barium oxide (BaO) in P63/mmc; M06-SX; volume per atom: 25.3 Å3/atom
GaO3Sb in Pcca; MACE-MPA-0+D3(BJ) (machine-learned potential); volume per atom: 13.6 Å3/atom
La4Zr4Bi3Pb in I4mm; DFT (PBEsol); volume per atom: 28.5 Å3/atom
Cd2Hg3SSeTe3 in Cm; DFT (PBEsol); volume per atom: 31.1 Å3/atom
In2STe2 in Cm; PET-OMAD-S+D3(BJ) (machine-learned potential); volume per atom: 29.6 Å3/atom
LaAgCuAl3 in P-6m2; DFT (PBEsol); volume per atom: 18.4 Å3/atom
AgCl4Cu3 in I-42m, (001) biaxial strain, ε = +0.8%; HSEsol; volume per atom: 20.6 Å3/atom
AgRh2Ti3 in P4/mmm; r2SCAN meta-GGA; volume per atom: 15.6 Å3/atom